First-principles data

Ru2RhPt (space group P3m1), -3.6% uniaxial strain along [1-100], other dimensions held
functional: revTPSS
computed band gap: 0.0 eV

Fe2Pt3PdNi2 (space group Pmm2), fixed Fe2Co3PdNi2 cell
functional: WC
computed band gap: 0.0 eV

ReWS2Se2 (space group P3m1)
functional: SCAN
density of states within about 0.2 eV of the Fermi energy: 0.451 states/eV per atom

In3Se2S (space group Cm), biaxial ε_∥ = +1%, (100) plane
functional: PBE0@PBE
computed band gap: 1.5 eV